DFT results

rhombohedral KAc4As2Te3 (0001) surface (R-3m), same facet, different termination | r²SCAN | surface energy 0.6 J/m^2
BAs, doped with 10^19.65 cm⁻³ Zn and 10^15.4 cm⁻³ N, grown at 900 °C with anion share 0 and 10^−1 bar of hydrogen, annealed at 700 °C | VASP (PBEsol with hybrid band edges) | log10 of the hole concentration in cm⁻³ 19.65 | acceptor ionisation energy 0.0896 eV | log10 of the compensating charge concentration in cm⁻³ 13.11 | log₁₀ solid solubility (cm⁻³) 15.78 | chemical-potential supersaturation 1.51 eV
orthorhombic Rb2Pd(NO2)2Cl2 (Cmce) | HSE | net spin moment 0.0 μ_B/atom
rhombohedral Sr2CuO2Br (R-3m) | r²SCAN | EST(h⁺) 0.50 eV | separation between the STH level and the top of the valence band 1.09 eV
tetragonal ZrAgAu (I4mm) | r²SCAN | mean atomic volume 19 Å3/atom
tetragonal Sr2InO3Cl (P4/nmm) | r2SCAN+rVV10 | net spin moment 0.0 μ_B/atom
orthorhombic ZrIrPt (Pnma) | r²SCAN | mass per unit volume 15.89 g/cm^3 | formation energy with respect to competing phases 92 meV atom⁻¹ | atomization energy per atom 7.09 eV/atom | density of states at the Fermi energy 0.52 per eV per atom
Re2TeSe3 (P-1), interstitial H | r2SCAN+rVV10, against HSE06's band edges | donor ionisation energy (EC − ED) 0.37 eV | acceptor level of interstitial hydrogen above the valence-band maximum 1.01 eV | ionization energy of the deepest defect level, measured from the nearer band edge 0.37 eV
cubic Ca6GaSbO2 (110) surface (Fm-3m) | r²SCAN | surface energy 0.8 J/m^2
orthorhombic RbBaF3 (Pnma) | r²SCAN | theoretical smallest direct gap 6.45 eV
cubic MgPt2In (Fm-3m) | r²SCAN | formation energy -0.7 eV/atom
orthorhombic BaCaSiS4 (Pnma) | GGA-PBEsol | net spin moment 0.0 μ_B/atom